Simulation summary

formula; symmetry; case; functional; remark; electron effective mass [m₀]; experiment
Ga2Al3P2As3; R3m; +1% uniaxial strain along [1-100]; DFT (LDA); -; 0.12; -
K2Sn2Se5; C2/c; at 4.5 GPa; DFT-r2SCAN; -; 0.41; -
sodium monoxide; No. 224; -; DFT-PBEsol; -; 0.23; -
Sn2MgO5; No. 63; +2% [010] uniaxial strain, lateral dimensions fixed; DFT-PBE; -; 0.26; -
BaTiO3; Amm2; +4.5% uniaxial strain along [100], other dimensions held; DFT (LDA); -; 1.00; unstrained BaTiO3 (P4mm): electron mass = 6.5 m_e
ordered Hf0.75Zr0.25S1.5Se0.5; No. 6; (001) biaxial strain, ε = +3%; DFT (LDA); -; 0.51; -
Si2CO6; C2; -; GLLB-SC; -; 0.56; -
tungstyl chloride; No. 26; -1% [100] uniaxial strain; DFT (LDA); doubtful; 0.64; -
ordered Hf0.75Zr0.25S1.25Se0.75; No. 8; (100) biaxial strain, ε = +1%; r²SCAN+D3(BJ)-ATM; -; 0.63; -
Hf2ZrTiO8; Cm; +3% uniaxial strain along [001]; DFT-PBE; -; 1.03; -
CdSnSe2; -; free-standing 2D crystal, uniaxial strain of +1.5% parallel to the shortest primitive vector; DFT-PBEsol; -; 0.31; -
sodium tellurate(IV); No. 28; -0.75% [100] uniaxial strain; RPBE; -; 0.94; -
YGe2TaO6; Fm-3m; on the lattice of ScGe2TaO6; mBJ; -; 0.34; -
ordered In0.5Ga0.5S0.25Se0.75; No. 156; (0001) biaxial strain, ε = -2%; PBE+D3(BJ); -; 0.13; -
ordered Ge0.25Si0.75O2; No. 143; -; DFT-PBEsol; -; 0.63; -
Rb4Si2GeCS2; No. 8; +1.6% [100] uniaxial strain; PBE+D3; -; 0.26; -
Li2BiSbO6; R3; -; DFT-PBEsol; -; 0.44; -
Zn6HgPbS8; No. 156; in the CdHgZn6S8 lattice; DFT (LDA); -; 0.94; -
ordered Zr0.5Hf0.5O2; No. 13; -; DFT-r2SCAN; -; 0.65; -
pyrochlore indium pyrosilicate; -; under 6 GPa; DFT-PBEsol; -; 0.29; -
lithium aluminum disulfide; No. 160; -; DFT-PBEsol; -; 0.26; -
ordered Sc0.25Ga0.25Al0.5N; No. 111; -; DFT (LDA); -; 0.90; -
ordered InTe0.5Se0.5; No. 8; -; DFT-r2SCAN; -; 0.10; -
ordered ZnScAl0.5Ga0.5O4; No. 6; -; DFT-PBE; -; 0.38; -
aluminium nitride; -; +2% [11-20] uniaxial strain; revPBE+D3(BJ); -; 0.36; -
W2TeO9; No. 65; -; DFT-PBE; -; 0.36; -
Ge4N4OS; Cm; -3% biaxial strain in the (001) plane; DFT (LDA); -; 0.30; -
YGe2SbTe5; No. 156; under 1 GPa; DFT-PBE; -; 0.25; -
WMoS4; Pmma; on the lattice of WMoSe4; rev-vdW-DF2; -; 0.52; -
Ga6PAs5; No. 156; +2.4% equibiaxial strain in (10-10), other strain components zero; DFT-r2SCAN; -; 0.05; -
CsKHCl; P4mm; +1.2% uniaxial strain along [001]; DFT-r2SCAN; -; 0.93; -
ordered Y2Mg0.5Zn0.5Se4; No. 216; -; vdW-DF; -; 0.25; -